Simulation summary

Compound  System  Theory  Remark  Energy relative to the polar Pca21 phase [meV per formula unit]
t-phase (P42/nmc) Hf0.5Zr0.5O2 with Gd and Si dopants on 12.5% and 6.25% of the cation sites and compensating vacancies on 3.12% of the O sublattice  stress-free, one quasi-random Hf13Zr13Gd4Si2O62 cell  r2SCAN+rVV10  this method missed its lab check; a more distorted form of the stress-free polar phase is lower; the tetragonal cell is distorted, and is tetragonal only on average  -60.8
Gd-doped orthorhombic Pbcn HfO2 with 6.25% of cation sites doped and charge-compensating O vacancies on 1.56% of O sites  stress-free, one quasi-random Hf30Gd2O63 cell  r2SCAN+rVV10  not checked against measurements  87.2